Calculated properties

Formula & Space group & Case & Functional & Remark & Result \\
\hline
ordered WTe0.5S0.5Se & Pm & - & DFT-r2SCAN & doubtful: it includes the strain energy of another functional's geometry & ΔE_mix vs. Pm WSSe and Pm WTeSe 14.56 meV/atom \\
face-centered cubic Li & - & (001) surface, 17.2 Å thick film & DFT-PBEsol & - & average nearest-neighbor distance 3.039 Å; z_max − z_min of the slab's atomic positions 15.12 Å; shortest nearest-neighbor distance 3.028 Å \\
PI3 & R-3 & - & DFT (LDA) & - & volume 32 Å³/atom \\
MoW2Si6 & C222 & - & PET-OMAD-S+D3(BJ) (machine-learned potential) & - & bulk modulus K 228 GPa \\
IrMnSi & Pnma & (010) surface, 7.7 Å thick film & DFT-PBE & - & electronic density of states near the Fermi level (within about 0.2 eV) 0.592 states/eV per atom; spin polarization around the Fermi energy -37.79 %; largest single-site spin moment (m_max) 3.586 μB \\
face-centered cubic Au & - & - & WC & - & electronic density of states near the Fermi level (within about 0.4 eV) 0.323 states/eV per atom \\
AlPt & - & (001)-cut slab, thickness of about 10 Å, with substitution of the outermost Al by Co & DFT-PBE & - & work function Φ 4.9 eV \\
Si2CGe & Pmn21 & - & DFT-r2SCAN & - & electronic density of states near the Fermi level (within about 0.4 eV) 0.106 states/eV per atom \\
Ti4AuAgY2O12 & Pm & - & DFT-HSE06 & - & theoretical energy band gap 2.7 eV \\
Ga2TeSe & - & sheet & DFT-PBEsol & doubtful & electron affinity 3.8 eV \\
SbP2 & P21/m & freestanding sheet, 1-layer-thick film & DFT (LDA) & - & work function Φ 4.3 eV \\
α-FeBiO3 & - & O_i^×, 30-atom host supercell & DFT (LDA) & - & net spin magnetization integrated over the cell 0.000 μB; largest single-site spin moment (m_max) 3.845 μB \\
V2MgO6 & C2/m & - & HSEsol & - & theoretical energy band gap 4.1 eV \\
Pb3SSeTe & P3m1 & (11-20) surface, 6.4 Å thick film & DFT-PBEsol & - & VBM depth below vacuum 4.3 eV \\
ordered HgSbSe2.5S0.5 & - & freestanding sheet & HSE06@PBE & doubtful & VBM depth below vacuum 6.1 eV \\
niccolite (NiAs) & - & Ni_As^×, As-rich environment, 32 atoms per supercell & PET-OMAD-S (machine-learned potential) & - & defect formation enthalpy ΔHf 2.1 eV \\
ordered GaP0.75As0.25 & R-3m & - & DFT-PBE & - & lattice parameter a 7.861 Å; cell length c 19.50 Å \\
wurtzite AlN & P63mc & neutral N interstitial, under -0.5% of biaxial strain in the (0001) plane, 36-atom cell & DFT-PBEsol & - & largest displacement of a host atom 0.657 Å \\
L12 Al3Sc & - & (111) surface, 14.1 Å thick film & DFT-PBE & - & electronic density of states near the Fermi level (within about 0.2 eV) 0.401 states/eV per atom \\
ordered Ge0.75Si0.25 & P-4m2 & In_Si, sublattice concentration 1/16 & DFT-r2SCAN & doubtful & energy of substitution 0.7 eV \\
CdMnSSe & R3m & (11-20) surface, 5.7 Å film & DFT-PBEsol & not the ground state & surface formation energy 0.7 J/m^2 \\
InFeO3 & P63/mmc & - & DFT-PBEsol & doubtful & electronic density of states near the Fermi level (within about 0.4 eV) 0.592 states/eV per atom; spin polarization around the Fermi energy -65.34 % \\
SnZnTi4N2 & P-6m2 & Zn_Sn^×, relative to the pure elements, supercell of 32 atoms & rev-vdW-DF2 & doubtful: it includes the strain energy of another functional's geometry & defect formation enthalpy ΔHf -1.3 eV \\
Ge2Sc2SeTe4 & Cm & - & rSCAN & doubtful: it includes the strain energy of another functional's geometry & E_f -0.8 eV atom⁻¹ \\